Simulation summary

| formula | symmetry | method | remark | bulk over shear modulus | longitudinal sound speed [km/s] | transverse sound speed [km/s] | mean sound speed [km/s] | Debye temperature [K] | minimum lattice thermal conductivity [W/(m K)] |
|---|---|---|---|---|---|---|---|---|---|
| orthorhombic ZnSc4Se3 | Cmmm | r²SCAN | metallic, and in good metals electrons carry most of the heat | 1.74 | 5.37 | 3.06 | 3.40 | 371 | 0.86 |